DFT results

ordered Hf0.5Zr0.5O2 (space group #7), Ta incorporated on the Hf sublattice (Ta_Hf), atomically ordered alloy, global-minimum geometry for each charge state q; DD-r2SCAN (remark: not checked against measurements); (+/0) level relative to the valence band maximum: 5.02 eV; pressure dependence of the (+1/0) level above EV, d(ET − EV)/dP: 14 meV/GPa; pressure derivative of the (+1/0) level depth below the conduction-band minimum: 0 meV/GPa
rhombohedral germanium monotelluride, As interstitial (As_i); HSE06 (remark: a lower state may be missing; spin-orbit coupling matters here, and is left out; may be too deep; this method missed its lab check); (0/−) level relative to the valence band maximum: 0.26 eV; (0/−) level's depth below the conduction band minimum: 0.47 eV
α-gallium(III) oxide, Ag incorporated on the Ga sublattice (Ag_Ga); r2SCAN with HSE06 band edges (remark: less sure for a partly filled d or f shell; the host's gap may be too narrow); (−/2−) level relative to the valence band maximum: 3.39 eV; (−/2−) level's depth below the conduction band minimum: 1.25 eV
HfO2 (space group Pca21), interstitial Pd; DD-RSH-CAM (remark: a lower state may be missing; less sure for a partly filled d or f shell; this method missed its lab check); (4+/2+) level relative to the valence band maximum: 1.69 eV; (4+/2+) level's depth below the conduction band minimum: 5.41 eV; (2+/+) level relative to the valence band maximum: 3.02 eV; (2+/+) level's depth below the conduction band minimum: 4.08 eV; (+/0) level relative to the valence band maximum: 3.79 eV; (+/0) level's depth below the conduction band minimum: 3.31 eV
ordinary-density a-SiO2 from a bond-switching model, with one extra Zn atom, mean of per-cell minimum-energy sites; DD-PBE0 on r2SCAN geometries (remark: not checked against measurements; the glass is a bond-switching model); (2+/0) level relative to the valence band maximum: 5.30 eV
LiNbO3-type lithium tantalate, As interstitial (As_i); DD-RSH-CAM (remark: a lower state may be missing; the guest may have taken a host atom's site; this method missed its lab check); (3+/−) level relative to the valence band maximum: 5.08 eV; (3+/−) level's depth below the conduction band minimum: 1.54 eV
Bi on S's site in free-standing monolayer 1T-HfS2; dielectric-dependent range-separated hybrid r2SCAN (remark: such values missed their lab check); (2+/+) level relative to the valence band maximum: 1.08 eV; (2+/+) level's depth below the conduction band minimum: 1.97 eV; vacuum-referenced (+2/+1) charge transition level: -6.41 eV; (+/0) level relative to the valence band maximum: 1.81 eV; (+/0) level's depth below the conduction band minimum: 1.25 eV; vacuum-referenced (+1/0) charge transition level: -5.69 eV
monoclinic ZrO2 (space group P21/c), Pt on Zr's site, in its lowest form at each charge; DD-r2SCAN (remark: not checked against measurements); (0/2−) level relative to the valence band maximum: 3.30 eV; pressure dependence of the (0/-2) level above EV, d(ET − EV)/dP: 17 meV/GPa; pressure derivative of the (0/-2) level depth below the conduction-band minimum: -15 meV/GPa
α-quartz silicon dioxide, Pd incorporated on the Si sublattice (Pd_Si), total magnetization (μB): 1 for q = -1, 0 for q = -2, metastable minimum for q = -2; HSE06 (remark: a lower state was found); (−/2−) level relative to the valence band maximum: 5.18 eV; (−/2−) level's depth below the conduction band minimum: 2.64 eV
N_O in a-InGaZnO4 (cooling rate 3 K/ps), at an O site with original In–O bond lengths of 2.06, 2.09 and 2.10 Å; r²SCAN (remark: a learned potential made the glass; not checked against measurements, and a related check on crystals missed; one site in one model); (+/−) level relative to the valence band maximum: 0.94 eV
ZnO (zinc(II) oxide), F incorporated on the O sublattice (F_O); HSE06 + a hydrogenic model with r2SCAN's band mass (remark: the host's gap may be too narrow; this method missed its lab check); (+/0) level relative to the valence band maximum: 2.51 eV; (+/0) level's depth below the conduction band minimum: 0.03 eV
F-for-N substitution in a suspended h-BN monolayer; HSE06 (remark: such values missed their lab check); (2+/+) level relative to the valence band maximum: -0.05 eV; vacuum-referenced (+2/+1) charge transition level: -6.61 eV; (+/0) level relative to the valence band maximum: -0.03 eV; vacuum-referenced (+1/0) charge transition level: -6.60 eV; (0/−) level relative to the valence band maximum: 5.47 eV; vacuum-referenced (0/-1) charge transition level: -1.10 eV
wurtzite cadmium selenide (space group #186), Sn incorporated on the Cd sublattice (Sn_Cd); DD-RSH-CAM (remark: spin-orbit coupling matters here, and is left out; a charge may not be stable); (2+/+) level relative to the valence band maximum: 1.38 eV; (2+/+) level's depth below the conduction band minimum: 0.73 eV; (+/0) level relative to the valence band maximum: 1.59 eV; (+/0) level's depth below the conduction band minimum: 0.52 eV
wurtzite AlN (space group P63mc), Ir on Al's site, in its lowest form at each charge; r²SCAN (remark: not checked against measurements); (2+/+) level relative to the valence band maximum: 1.14 eV; pressure dependence of the (+2/+1) level above EV, d(ET − EV)/dP: -2 meV/GPa; pressure derivative of the (+2/+1) level depth below the conduction-band minimum: 44 meV/GPa
zinc-blende AlAs (space group F-43m), Co on Al's site, in its lowest form at each charge; DD-r2SCAN (remark: not checked against measurements); (0/−) level relative to the valence band maximum: 0.38 eV; pressure dependence of the (0/-1) level above EV, d(ET − EV)/dP: 9 meV/GPa; pressure derivative of the (0/-1) level depth below the conduction-band minimum: -28 meV/GPa
GaN (gallium(III) nitride), Sb incorporated on the Ga sublattice (Sb_Ga); DD-RSH-CAM (remark: a charge may not be stable); (2+/+) level relative to the valence band maximum: 3.08 eV; (2+/+) level's depth below the conduction band minimum: 0.55 eV; (+/0) level relative to the valence band maximum: 3.17 eV; (+/0) level's depth below the conduction band minimum: 0.46 eV
4H-silicon carbide (space group #186), H interstitial (H_i); DD-RSH-CAM (remark: a lower state may be missing; this method missed its lab check); (+/−) level relative to the valence band maximum: 1.89 eV; (+/−) level's depth below the conduction band minimum: 1.45 eV
Mn_W in free-standing monolayer 2H-WSe2; r2SCAN+rVV10 + spin-orbit coupling (remark: such values missed their lab check); (−/2−) level relative to the valence band maximum: 1.92 eV; (−/2−) level's depth below the conduction band minimum: -0.51 eV; vacuum-referenced (-1/-2) charge transition level: -3.17 eV
tetragonal perovskite BTO, Na incorporated on the Ba sublattice (Na_Ba); HSE06 (remark: the perfect host is probably unstable at 0 K; the host's gap is unsure; not checked against measurements); (+/−) level relative to the valence band maximum: 0.61 eV; (+/−) level's depth below the conduction band minimum: 2.75 eV
substrate-free 1L 2H-MoTe2 with one N adatom; dielectric-dependent range-separated hybrid r2SCAN (remark: the same atoms are lower as another defect; such values missed their lab check); (0/−) level relative to the valence band maximum: 1.37 eV; (0/−) level's depth below the conduction band minimum: 0.53 eV; vacuum-referenced (0/-1) charge transition level: -4.03 eV
β-silicon nitride, Hf incorporated on the Si sublattice (Hf_Si), lowest-energy configuration for each charge state; HSE06 (remark: not checked against measurements); (0/−) level relative to the valence band maximum: 4.73 eV; pressure dependence of the (0/-1) level above EV, d(ET − EV)/dP: 9 meV/GPa; pressure derivative of the (0/-1) level depth below the conduction-band minimum: 5 meV/GPa
Si (silicon), defect pair of a single vacancy and the H interstitial (V_Si–H_i), lowest-energy configuration for each charge state; r²SCAN; (+/0) level relative to the valence band maximum: 0.06 eV; pressure dependence of the (+1/0) level above EV, d(ET − EV)/dP: -31 meV/GPa; pressure derivative of the (+1/0) level depth below the conduction-band minimum: 13 meV/GPa
C (carbon) (space group #227), W interstitial (W_i); DD-RSH-CAM (remark: a lower state may be missing; not converged with the cell's size; spin-orbit coupling matters here, and is left out; less sure for a partly filled d or f shell; this method missed its lab check); (+/0) level relative to the valence band maximum: 1.05 eV; (+/0) level's depth below the conduction band minimum: 4.50 eV; (0/−) level relative to the valence band maximum: 4.88 eV; (0/−) level's depth below the conduction band minimum: 0.68 eV
an extra Sb atom in hydrogenated amorphous silicon carbonitride (SiCN:H) with 39% H, mean over cells' lowest sites; PBEsol on r2SCAN geometries (remark: not checked against measurements; the glass is a bond-switching model; inside a band); (3+/2+) level relative to the valence band maximum: -0.66 eV; (2+/+) level relative to the valence band maximum: -0.20 eV
MgO (magnesia), Co interstitial (Co_i); G0W0@r2SCAN + r2SCAN relaxation energies (remark: a lower state may be missing; less sure for a partly filled d or f shell; the host's gap may be too narrow; not converged with the cell's size; not checked against measurements); (0/−) level relative to the valence band maximum: 7.29 eV
GaP (gallium(III) phosphide), Sn incorporated on the P sublattice (Sn_P); G0W0@r2SCAN + r2SCAN relaxation energies (remark: not converged with the cell's size; not checked against measurements); (+/0) level relative to the valence band maximum: 0.38 eV; (0/−) level relative to the valence band maximum: 0.74 eV; vs expt.: GaP (zincblende, F-43m): defect level below the conduction band = 65 meV, or 0.065 eV (for Sn, donor)
cubic boron arsenide (space group #216), F incorporated on the As sublattice (F_As); DD-RSH-CAM; (+/0) level relative to the valence band maximum: 0.54 eV; (+/0) level's depth below the conduction band minimum: 1.25 eV; (0/−) level relative to the valence band maximum: 1.31 eV; (0/−) level's depth below the conduction band minimum: 0.49 eV
C-type dysprosia, W incorporated on the Dy sublattice (W_Dy), 8a site, CN = 6 (O), d_avg = 2.28 Å; G0W0@r2SCAN + r2SCAN relaxation energies (remark: spin-orbit coupling matters here, and is left out; less sure for a partly filled d or f shell; the host's gap may be too narrow; not converged with the cell's size; not checked against measurements); (3+/2+) level relative to the valence band maximum: 2.84 eV
GaAl7N8 (space group Cm), interstitial Ta, an ordered alloy; HSE06 (remark: a lower state may be missing; spin-orbit coupling matters here, and is left out; less sure for a partly filled d or f shell; a charge may not be stable; the host's gap may be too narrow; the guest may have taken a host atom's site; this method missed its lab check); (4+/3+) level relative to the valence band maximum: 1.50 eV; (4+/3+) level's depth below the conduction band minimum: 3.73 eV
ordered Sc0.125Al0.875N (space group #8), Sb incorporated on the Sc sublattice (Sb_Sc), alloy with ordered site occupancies; G0W0@r2SCAN + r2SCAN relaxation energies (remark: a charge may not be stable; the host's gap may be too narrow; not converged with the cell's size; not checked against measurements); (2+/+) level relative to the valence band maximum: 3.71 eV; (+/0) level relative to the valence band maximum: 3.61 eV; (−/2−) level relative to the valence band maximum: 5.35 eV
alpha-GeSe (space group Pnma), interstitial Ru; HSE06 (remark: a lower state may be missing; less sure for a partly filled d or f shell; a charge may not be stable; this method missed its lab check); (0/−) level relative to the valence band maximum: 0.83 eV; (0/−) level's depth below the conduction band minimum: 0.54 eV; (−/2−) level relative to the valence band maximum: 0.91 eV; (−/2−) level's depth below the conduction band minimum: 0.46 eV
α-Al2O3 (space group R-3c), Ta on Al's site; HSE06 (remark: spin-orbit coupling matters here, and is left out; less sure for a partly filled d or f shell; the host's gap may be too narrow); (2+/+) level relative to the valence band maximum: 4.41 eV; (2+/+) level's depth below the conduction band minimum: 3.70 eV; (+/0) level relative to the valence band maximum: 5.50 eV; (+/0) level's depth below the conduction band minimum: 2.61 eV; (0/−) level relative to the valence band maximum: 6.74 eV; (0/−) level's depth below the conduction band minimum: 1.37 eV